Simulation summary

Crystal	Space group	Case	Functional	Remark	Result
V2CrS4Se2	P3m1	-	r2SCAN-L	-	DOS near E_F (about ±0.2 eV) 0.302 states/eV per atom; spin polarization near E_F -42.13 %; largest single-site spin moment (m_max) 0.912 μB
Pt3CdMgSi	No. 160	-	r2SCAN meta-GGA	-	DOS near E_F (about ±0.2 eV) 0.202 states/eV per atom
Nb6MoRu	I4/mmm	-	M11-L	-	DOS near E_F (about ±0.2 eV) 0.670 states/eV per atom
AlRuZr4C2	No. 187	-	MS1	-	DOS near E_F (about ±0.2 eV) 0.599 states/eV per atom
ordered Zr0.8Ti0.2In	No. 123	-	WC	-	DOS near E_F (about ±0.2 eV) 0.725 states/eV per atom
Bi2AuAgSr2	No. 115	-	DFT-LDA	-	DOS near E_F (about ±0.2 eV) 0.108 states/eV per atom
Ru5AgCo4	No. 123	-	rev-vdW-DF2	-	DOS near E_F (about ±0.2 eV) 1.332 states/eV per atom; spin polarization near E_F 2.60 %; largest single-site spin moment (m_max) 0.696 μB
YMn2Co2	I4/mmm	-	r2SCAN meta-GGA	not the ground state	DOS near E_F (about ±0.2 eV) 1.093 states/eV per atom; spin polarization near E_F 23.26 %; largest single-site spin moment (m_max) 2.937 μB
MnNi6Ga	P4/mmm	-	DFT-LDA	-	DOS near E_F (about ±0.2 eV) 1.255 states/eV per atom; spin polarization near E_F 9.51 %; largest single-site spin moment (m_max) 2.694 μB
SnY3Mg2	No. 164	-	DFT (PBEsol)	-	DOS near E_F (about ±0.2 eV) 0.746 states/eV per atom; shear modulus (VRH average) 28.59 GPa; Young's modulus (Voigt–Reuss–Hill average) 72.96 GPa; stiffness matrix element C11 111.6 GPa; stiffness matrix element C12 34.28 GPa; stiffness matrix element C13 18.51 GPa
Cd2Ga2Sn3	P-1	-	vdW-DF-C09	-	DOS near E_F (about ±0.2 eV) 0.385 states/eV per atom
CuY3Se6	No. 2	uniaxially strained by +3% along [001]	DFT (PBEsol)	-	DOS near E_F (about ±0.2 eV) 0.266 states/eV per atom; strain energy 3.505 meV atom⁻¹; uniaxial stress (tension positive) 1.274 GPa
Ga4PAsSb2	Cm	+6.75% shear strain between [001] and [010]	DFT (PBEsol)	doubtful: the k-mesh, or the interpolation on it, may be too coarse	DOS near E_F (about ±0.2 eV) 0.048 states/eV per atom
Ru2MoTi3	No. 123	-	DFT-LDA	-	DOS near E_F (about ±0.2 eV) 0.657 states/eV per atom
NdYIn2Al4	P4/mmm	-	DFT (PBEsol)	-	DOS near E_F (about ±0.2 eV) 1.014 states/eV per atom; spin polarization near E_F 55.82 %; largest single-site spin moment (m_max) 3.199 μB
SnSi4CGe4	No. 119	shear strain of +6.75% between the [110] and [001] directions	AM05	-	DOS near E_F (about ±0.2 eV) 0.170 states/eV per atom